DFT results

formula & symmetry & case & theory & WF [eV] \\
\hline
monoclinic PtHf$_{3}$S$_{4}$Te$_{4}$ & P2/m & sheet, thickness 1 layer & HSE06+D3(BJ) & 4.89 \\